NbAsI (Cm), -3% uniaxial strain along [100] / PET-OMat-S (machine-learned potential) / average volume per atom: 27.3 Å^3/atom
LiAgIn2Se4 (I-4) / DFT (PBEsol) / formation energy from the elements: -0.60 eV per atom
NaZnO4 (P2/m) / DFT-LDA / average volume per atom: 10.2 Å^3/atom
CdZn3Se2Te2 (P-4m2) / RPBE / average volume per atom: 29.1 Å^3/atom